Task: estimate the r2SCAN on HSE06 geometries result for the In_Ga–Fe_Ga pair in β-Ga₂O₃ (charge 0, spin 5/2, on the Ga site with 6 O at a mean 2.00 Å and the Ga site with 6 O at a mean 2.00 Å, about C1 symmetry, nucleus: Fe with 6 O at 1.94 to 2.12 Å, part of the defect and with the most spin) (remark: transition-metal guests' couplings missed their lab check; the orbital term is left out, and may be large).
Answer: isotropic ⁵⁷Fe hyperfine coupling constant A_iso -16.8 MHz and anisotropic ⁵⁷Fe hyperfine coupling constant b (A∥ = a + 2b) 0.11 MHz